crystal, case, functional, remark, ΔE‡ relative to the adsorbed state [eV], ETS − E_separated reactants [eV], activation energy of the reverse reaction [eV]
"Si(111), with one H on each top Si atom", "etch step (*Si)3SiF + H2O(g) → (*Si)2SiF(OH) + *SiH (H2O breaking the Si-Si back bond), 1.15 nm² cell", r²SCAN+rVV10, this method missed its lab check on barriers, 1.63, 1.43, 1.69